DFT results

[r²SCAN+rVV10] Dy6CoTe2 (P-62m): distance between the nearest dysprosium and cobalt atoms = 2.76 Å, distance between the nearest dysprosium and tellurium atoms = 3.20 Å